Computed values

A C atom (in C4H12N2Sb; bonded to 3 H and N; one of 4 alike) of the adsorbed product of the step O-H* + Sb(NMe2)3 → O-Sb(NMe2)2* + HNMe2 on α-cristobalite SiO₂(101) surface with 4.9 single silanol groups per nm² (coverage 0.61 × 10¹⁴ cm⁻²) was studied in r2SCAN ΔSCF on r2SCAN+rVV10 geometries (remark: not checked against measurements; the product may have lower forms), where its initial-state part of the C 1s shift (relative to C bonded to 3 H and N in gaseous Sb(NMe2)3) equals 0.73 eV. interfacial C at coincident Rh(111)/TiN(001) (Γ = 1/1.00 atoms/nm², 16:11 interface supercell, twisted by 4.3°, TiN lattice strained 2.4% and -0.8%) was studied in RPBE (remark: the same calculation in r2SCAN missed its lab check; an idealized interface, with no sites tried inside the TiN), where its Rice-Wang change in cleavage work per impurity atom (negative when embrittling), impurity left on the Rh side of the cleaved interface equals 0.00 eV. Cd on Ga's site next to Si on Ga's site in wurtzite GaN (space group P63mc) (charge 0, atom: Cd with 4 N at 2.17 to 2.23 Å, part of the defect) was studied in PBEsol ΔSCF on r2SCAN geometries (remark: such values missed their lab check, which had only other elements), where its Cd 3d XPS chemical shift vs. Cd on the Ga site (q = -1) equals 0.50 eV. Within ωB97M-V/SMD//B3LYP-D4 with no outer waters, aqueous [Zr(C6H10NO4)(OH)(H2O)2] (capped octahedral, singlet, ligand bound by 2 alcohol O, 1 amine N and 1 carboxyl O; ligand, in any protonation state: bicinate) is found to have a WBI_max(Zr–OH₂) of 0.29.